DFT results

r2SCAN run on Pd3Pb2S2 [R-3m] finished: shear modulus = 23.1 GPa, Young's modulus = 62.1 GPa, Poisson's ratio σ = 0.35, density = 9.09 g/cm³, bulk modulus = 65.3 GPa, elastic anisotropy (universal index) = 0.43 [experiment: Pd3Pb2S2 (laflammeite, monoclinic): density 9.41 g/cm³ (natural mineral, calculated from X-ray cell)]
r2SCAN run on Fe7Ni2 intermetallic [#164] finished: shear modulus = 88.6 GPa, Young's modulus = 229 GPa, Poisson's ratio σ = 0.29, density = 8.08 g/cm³, bulk modulus = 186 GPa, elastic anisotropy (universal index) = 0.68
r2SCAN run on CaZn6Al intermetallic [#123] finished: shear modulus = 22.6 GPa, Young's modulus = 60.8 GPa, Poisson's ratio σ = 0.34, density = 5.26 g/cm³, bulk modulus = 64.5 GPa, elastic anisotropy (universal index) = 0.17
r2SCAN run on ZrTiZnAl intermetallic [#99] finished: shear modulus = 57.8 GPa, Young's modulus = 148 GPa, Poisson's ratio σ = 0.28, density = 5.55 g/cm³, bulk modulus = 110 GPa, elastic anisotropy (universal index) = 1.3
r2SCAN run on calcium zinc oxide Ca2ZnO3 [#36] finished: shear modulus = 32.5 GPa, Young's modulus = 88.1 GPa, Poisson's ratio σ = 0.36, density = 3.65 g/cm³, bulk modulus = 99.7 GPa, elastic anisotropy (universal index) = 2.1
r2SCAN run on Nb8Sn intermetallic [#139] finished: shear modulus = 32.3 GPa, Young's modulus = 90.9 GPa, Poisson's ratio σ = 0.41, density = 8.61 g/cm³, bulk modulus = 167 GPa, elastic anisotropy (universal index) = 1.1
r2SCAN run on pyrite-type ruthenium ditelluride finished: shear modulus = 85.3 GPa, Young's modulus = 207 GPa, Poisson's ratio σ = 0.21, density = 8.85 g/cm³, bulk modulus = 120 GPa, elastic anisotropy (universal index) = 0.19 [experiment: density 9.066 g/cm³ (pyrite)]
r2SCAN run on Ca2PdPtZn intermetallic [#44] finished: shear modulus = 33.0 GPa, Young's modulus = 86.7 GPa, Poisson's ratio σ = 0.31, density = 7.07 g/cm³, bulk modulus = 75.8 GPa, elastic anisotropy (universal index) = 0.42
r2SCAN+U run on CrO7P2Sr [#14] finished: shear modulus = 37.3 GPa, Young's modulus = 94.6 GPa, Poisson's ratio σ = 0.27, density = 3.68 g/cm³, bulk modulus = 66.7 GPa, elastic anisotropy (universal index) = 0.85
r2SCAN run on lanthanum platinum boride La3Pt7B2 [#166] finished: shear modulus = 63.8 GPa, Young's modulus = 170 GPa, Poisson's ratio σ = 0.33, density = 14.3 g/cm³, bulk modulus = 167 GPa, elastic anisotropy (universal index) = 0.19
r2SCAN run on strontium nickel silicide SrNi3Si2 [#194] finished: shear modulus = 48.6 GPa, Young's modulus = 127 GPa, Poisson's ratio σ = 0.31, density = 5.62 g/cm³, bulk modulus = 107 GPa, elastic anisotropy (universal index) = 0.47
r2SCAN run on ZrCoNiSn intermetallic [#216] finished: shear modulus = 69.3 GPa, Young's modulus = 180 GPa, Poisson's ratio σ = 0.30, density = 8.75 g/cm³, bulk modulus = 151 GPa, elastic anisotropy (universal index) = 0.33
r2SCAN+rVV10 run on PtSSe [#12] finished: shear modulus = 23.7 GPa, Young's modulus = 60.5 GPa, Poisson's ratio σ = 0.27, density = 7.93 g/cm³, bulk modulus = 31.3 GPa, elastic anisotropy (universal index) = 6.3
r2SCAN run on YMg4Pt2 intermetallic [#136] finished: shear modulus = 26.0 GPa, Young's modulus = 69.6 GPa, Poisson's ratio σ = 0.34, density = 6.81 g/cm³, bulk modulus = 71.9 GPa, elastic anisotropy (universal index) = 0.42
r2SCAN run on calcium vanadium nitride Ca2VN3 [#15] finished: shear modulus = 55.2 GPa, Young's modulus = 141 GPa, Poisson's ratio σ = 0.27, density = 3.43 g/cm³, bulk modulus = 101 GPa, elastic anisotropy (universal index) = 0.54
r2SCAN run on zirconium nickel silicide Zr2Ni6Si [#12] finished: shear modulus = 83.8 GPa, Young's modulus = 220 GPa, Poisson's ratio σ = 0.32, density = 8.15 g/cm³, bulk modulus = 199 GPa, elastic anisotropy (universal index) = 0.46